Calculated properties

DFT-PBE gives Ge1 Hf1 O8 Si1 Sn1 (space group Cmm2) a mean electron effective mass of 0.31 electron masses.
revTPSS gives a B substitutional on C (BC) in C1 Li1 (space group Immm) (-1.5% (100) epitaxial strain, dopant fraction 1/16) (remark: doubtful: it includes the strain energy of another functional's geometry) a substitution energy of 2.75 eV.
PET-OMat-S (machine-learned potential) gives the Cr3 Fe2 (100) surface (space group C2/m) (film thickness 5.7 Å) a surface energy of 3.05 J/m².
DFT-PBE gives C1 N1 Ti2 (space group R3̄m) a density of states within about 0.2 eV of the Fermi level of 0.339 states/eV per atom and a mean Fermi velocity of 5.873 10⁵ m/s.
DFT-PBEsol gives the Mn1 Si1 Y1 (100) surface (space group P4/nmm) (film thickness 9.7 Å) a density of states within about 0.2 eV of the Fermi level of 0.846 states/eV per atom, a spin polarisation near the Fermi level of -7.41 % and a largest spin moment on one atom of 2.231 μB.
r2SCAN+rVV10 gives the (11-20) surface of TiMoC (space group P3m1) (4.5 Å film) (remark: doubtful: it includes the strain energy of another functional's geometry) a surface energy of 3.44 J/m².
DFT-PBEsol predicts that a Bi substitutional on Ge (BiGe) in ilmenite-type MnGeO₃ (space group R3̄) (1 of 8 replaced) has a net spin moment of the cell of 0.916 μB and a largest spin moment on one atom of 4.265 μB.
DFT-r2SCAN predicts that the Mo1 W1 (100) surface (space group Cmmm) (film thickness 11.1 Å) (remark: doubtful: it includes the strain energy of another functional's geometry) has a surface energy of 3.89 J/m².
DFT-PBEsol predicts that the fcc Pt (001) surface (film thickness 3.9 Å) has a mean distance to the nearest neighbour of 2.703 Å, a distance between the film's outermost nuclei of 1.863 Å and a shortest distance between two atoms of 2.703 Å.
DFT-PBEsol gives K1 Li1 Nb1 O6 Ta1 (space group F4̄3m) (remark: doubtful: the cell and its end members may not have kept one structure) an energy of mixing from K2TaNbO6 and Li2TaNbO6 in the Fm-3m structure of 3.464 meV/atom.
PET-OMAD-S (machine-learned potential) predicts that Cl8 Cs1 K3 Pd2 (space group Fmmm) has a volume of 30.5 Å³ per atom.
DFT-PBE gives the alpha-Li₂O (110) surface (film thickness 13.1 Å) a mean distance to the nearest neighbour of 1.971 Å, a distance between the film's outermost nuclei of 11.40 Å and a shortest distance between two atoms of 1.927 Å.
PET-OMat-S (machine-learned potential) predicts that Be6 Se5 Te1 (space group Cm) has a transverse speed of sound in a polycrystal of 3.392 km/s and an elastic Debye temperature of 424.1 K.
DFT (LDA) gives a (001)-oriented slab of Co1 Rh1 (approximately 8 Å in thickness, {10-11}-oriented with respect to the parent hexagonal axes) a work function of 4.94 eV.
SCAN predicts that the Cd2 Cl1 P1 (112̄0) surface (space group P3m1) (film thickness 6.4 Å) has an electron affinity of 4.16 eV.
DFT-PBE predicts that TiSnSi2O8 (space group P3m1) (remark: doubtful: it includes the strain energy of another functional's geometry) has an energy of mixing from TiSi3O8 and TiSn3O8 in the P3m1 structure of 0.992 meV/atom.
MEAM (force field) gives the B2 CoAl (110) surface (film thickness 16.1 Å) a surface energy of 1.77 J/m².
SCAN gives a neutral B monovacancy (VB) in B2 O6 Pb1 Sn1 (space group R3̄) (40-atom supercell) a net spin moment of the cell of 1 μB and a largest spin moment on one atom of 0.194 μB.
SCAN gives a neutral Al vacancy (site 1 of 3) in Al2O3 (space group R-3) (40-atom cell, Al-rich) (remark: doubtful: it includes the strain energy of another functional's geometry) a formation energy of 13.28 eV.
DFT-r2SCAN gives Au2 Ge3 K6 Si5 (space group Pm) a mean distance from Ge to its 4 nearest neighbours of 2.567 Å and a mean distance from Si to its 4 nearest neighbours of 2.492 Å.
TPSS predicts that a Sb substitutional on Se (SbSe) in Hg1 Mg2 S2 Se1 (space group P3m1) (1 of 4 replaced) (remark: doubtful: it includes the strain energy of another functional's geometry) has a substitution energy of 1.59 eV.
DFT-r2SCAN predicts that Bi2 Br1 I1 Se2 (space group Pmn2₁) has a mean electron effective mass of 0.35 electron masses.
DFT-HSE06 predicts that an ultrathin sheet of I1 Y1 (remark: doubtful: this k-mesh is coarse for a metal) has a work function of 4.38 eV.
LAK gives P substituting for S (3-fold site) in a sheet of Bi2S3 (16.7% P) (remark: doubtful) a work function of 6.63 eV.